Computed values

r2SCAN+rVV10 predicts that Si24Te26Se50 glass (at.%) (remark: a learned potential made the glass) has a harmonic heat capacity (100 K) of 0.200 J/(g K), a harmonic heat capacity (150 K) of 0.238 J/(g K), a harmonic heat capacity (200 K) of 0.262 J/(g K), a harmonic heat capacity (250 K) of 0.277 J/(g K), a harmonic heat capacity (300 K) of 0.287 J/(g K) and a harmonic heat capacity (400 K) of 0.297 J/(g K).

r2SCAN+rVV10 gives (SnO2)0.742(In2O3)0.258 glass (remark: a learned potential made the glass) a harmonic heat capacity (500 K) of 0.429 J/(g K) and a harmonic heat capacity (600 K) of 0.443 J/(g K).

r2SCAN+rVV10 gives (ZnO)0.64(SnO2)0.36 glass (remark: a learned potential made the glass) a harmonic heat capacity (500 K) of 0.503 J/(g K) and a harmonic heat capacity (600 K) of 0.517 J/(g K).

r2SCAN gives Cu50Hf50 glass (at.%) (remark: a learned potential made the glass) a harmonic heat capacity (500 K) of 0.203 J/(g K) and a harmonic heat capacity (600 K) of 0.204 J/(g K).